Calculated properties

TlSe-type KInS2 in I4/mcm
functional: DFT (PBE)
mass density: 3.38 g/cm3
energy above the convex hull of competing phases: 35 meV atom⁻¹
E_coh: 3.25 eV atom⁻¹

CsVF3 in R-3m
functional: r²SCAN+U
mass density: 4.78 g/cm3
energy above the convex hull of competing phases: -16 meV atom⁻¹

SrTa2Nb2O6 in P4/mmm
functional: DFT (r2SCAN)
mass density: 8.68 g/cm3
energy above the convex hull of competing phases: 37 meV atom⁻¹
E_coh: 6.99 eV atom⁻¹
total DOS at the Fermi energy: 0.17 per eV per atom

orthorhombic cesium strontium chloride in #62
functional: DFT (r2SCAN)
mass density: 3.05 g/cm3
energy above the convex hull of competing phases: -17 meV atom⁻¹
E_coh: 3.91 eV atom⁻¹

La2Ti3O9 (lanthanum titanium oxide) in #164
functional: DFT (r2SCAN)
mass density: 5.37 g/cm3
energy above the convex hull of competing phases: 60 meV atom⁻¹
E_coh: 6.91 eV atom⁻¹

CsCuBeCl4 (cesium copper beryllium chloride) in #82
functional: DFT (PBE)
mass density: 2.77 g/cm3
energy above the convex hull of competing phases: 29 meV atom⁻¹
E_coh: 3.31 eV atom⁻¹

YRh3Se in Pm-3m, no spin
functional: DFT (r2SCAN)
mass density: 8.26 g/cm3
E_coh: 4.84 eV atom⁻¹
total DOS at the Fermi energy: 1.03 per eV per atom

VCoB3 (vanadium cobalt boride) in #63
functional: DFT (r2SCAN)
mass density: 6.14 g/cm3
energy above the convex hull of competing phases: -4 meV atom⁻¹
E_coh: 6.19 eV atom⁻¹
total DOS at the Fermi energy: 0.34 per eV per atom